Simulation summary

When orthorhombic Ga9 H2 Sb7 Te2 (space group Amm2, no. 38) is calculated with r2SCAN+D4, the computed minimum direct band gap is 1.03 eV.
When monoclinic Na1 O7 P2 Y1 (space group P21, no. 4) is calculated with DFT-r2SCAN, the ρ is 2.95 g/cm^3, the energy relative to competing phases is 24 meV/atom and the energy of cohesion is 5.77 eV atom⁻¹.
When trigonal C4 Mo3 Sc1 (space group P-3m1, no. 164) is calculated with DFT-PBE, the computed VBM–CBM gap is 0.00 eV.
When cubic C1 Tl1 Zr3 (space group Pm-3m, no. 221) is calculated with DFT-r2SCAN, the formation energy from the elements is -0.53 eV atom⁻¹.
When orthorhombic Be1 H3 Na1 (space group Cmcm, no. 63) is calculated with HSE06, on the structure from r2SCAN, of the electrons alone, at long wavelengths, the refractive index n (HSE06) is 1.485 and the HSE06-calculated refractive-index anisotropy Δn is 0.070.
When hexagonal Pb1 Yb2 (space group P63/mmc, no. 194) is calculated with DFT-r2SCAN, the net spin moment is 0.00 μ_B/atom.
When trigonal Br1 Cl1 Zr1 (space group P-3m1, no. 164) (temperature: 300) is calculated with r2SCAN+rVV10, the maximum over directions of the lattice thermal conductivity (LTC) at 300 K using r²SCAN with a dispersion correction is 25.8 W/m-K, the r2SCAN-BTE orientationally averaged lattice thermal conductivity at 300 K in the isotopically pure limit is 18.47 W/m-K, the mode-averaged phonon linewidth normalized by frequency at 300 K in r2SCAN with van der Waals corrections is 0.5 %, the relative coherence contribution to the lattice thermal conductivity at 300 K (BTE, r2SCAN) is 1 %, the four-phonon contribution to the total scattering rate of heat-carrying phonons at 300 K (BTE, r2SCAN) is 4 % and the r2SCAN BTE mean free path Λ_50 at 50% thermal conductivity accumulation at 300 K is 58.2 nm.
When monoclinic Cu2 P4 Rb5 Ta1 (space group P21/c, no. 14) is calculated with DFT-r2SCAN, the formation energy from the elements is -0.48 eV atom⁻¹.
When monoclinic O5 S1 Ti1 (space group Cc, no. 9) is calculated with r2SCAN+rVV10, the wavenumber of the softest optical phonon is 85 cm-1, the highest optical phonon frequency for q → 0 including the nonanalytic term is 1292 cm-1, the total hyperbolic bandwidth is 661 cm-1 and the lowest IR-active phonon frequency is 239 cm-1.
When tetragonal Ni1 Si1 Sr1 (space group P4/nmm, no. 129) is calculated with DFT-r2SCAN, the resistivity ρ at 300 K is 25.0 micro-ohm cm.
We ran r2SCAN+rVV10 on monoclinic C4 N4 Ru1 Sr3 (space group Cm, no. 8) and found that its ρ is 3.86 g/cm^3 and its energy of cohesion is 5.82 eV atom⁻¹.
We ran DFT-HSE06 on tetragonal Bi2 Mg1 Ni2 Ti1 (space group I-42d, no. 122) and found that its computed VBM–CBM gap is 0.45 eV.